1. scheelite-type ScVO4, vanadium-site zinc, 1 in 4: PBEsol ΔE_sub 9.08 eV
2. In2Al4N3P3 [P1], indium-site cadmium (site 1 of 2), 1 in 4: r2SCAN ΔE_sub 0.15 eV
3. Ta3Cr [P4/mmm], (110) surface, 4.5 Å film: MS0 (remark: doubtful: it includes the strain energy of another functional's geometry) surface energy 2.70 J/m^2
4. Au8Cu4Bi [C2/m], gold-site cadmium (14-fold site), 1 in 16: OFR2 (remark: doubtful: it includes the strain energy of another functional's geometry) ΔE_sub -0.41 eV
5. TaFePt2 [I4/mmm], neutral Ta-on-Pt antisite, 36-atom cell: r2SCAN mean outward displacement of first-shell atoms from the defect site 0.021 Å, largest displacement of a host atom 0.060 Å
6. ScCr2W3 [Cm]: MS-PBEl density of electronic states g(E) within roughly 0.4 eV on either side of the Fermi level 0.744 states/eV per atom
7. Fe6GaGe [P-6m2]: r2SCAN a-axis lattice constant 5.164 Å, c-axis length 4.221 Å
8. BaSr, (001) film, about 10 Å thick: PBEsol workfunction 2.45 eV
9. RbUAuSe3 [Cmcm], (110) surface, 7.9 Å film: r²SCAN+SOC electron affinity (EA) 4.03 eV
10. CoCu2Al(11-20) [R3m], 7.8 Å film: vdW-DF2 workfunction 4.56 eV
11. SrMgSn [Pnma], (100) surface, 12.1 Å film: r²SCAN+rVV10 workfunction 4.27 eV
12. In5AlP2As4 [P3m1]: r2SCAN a-axis lattice constant 4.208 Å, c-axis length 20.82 Å
13. Nb5GaSb2 [C2/c]: HISS density of electronic states g(E) within roughly 0.4 eV on either side of the Fermi level 0.371 states/eV per atom
14. PtPdTe2Se2 [Pc]: r2SCAN a-axis lattice constant 6.497 Å, unit cell dimension b 6.417 Å, c-axis length 6.409 Å, density 8.883 g/cm^3, average distance from each atom to its closest neighbor 2.633 Å, angle β between the conventional lattice vectors a and c 90.52 °
15. Y2FeIrGa4 [Amm2]: r2SCAN (remark: not the ground state) density of electronic states g(E) within roughly 0.2 eV on either side of the Fermi level 0.514 states/eV per atom, degree of spin polarisation around EF -25.91 %, largest atomic spin magnetic moment 2.691 μB
16. Sr3Cu2Sn7 [P2/m]: r2SCAN density of electronic states g(E) within roughly 0.4 eV on either side of the Fermi level 0.388 states/eV per atom